Calculated properties

formula; system; theory; remark; result
outward diffusion of N at the Rh(111) surface; 1.8 N atoms/nm², from its most stable site up to 2.15 Å deep to that on the surface; RPBE on rescaled rev-vdW-DF2 geometries; -; ZPE-uncorrected overall barrier 0.05 eV
α-cristobalite SiO2(101) with a single-silanol surface concentration of 4.9 × 10¹⁴ cm⁻²; reaction O-H* + SiH3(NSi2H6) → O-SiH2(NSi2H6)* + H2 (first ligand exchange), 1.63 nm² cell; HSE06-D3(BJ)//r2SCAN+rVV10 with a CCSD(T) cluster correction; "r2SCAN+rVV10 missed its lab check on barriers; includes a rearrangement after desorption"; overall energy barrier including desorption (largest rise from any state to a subsequent one) 1.62 eV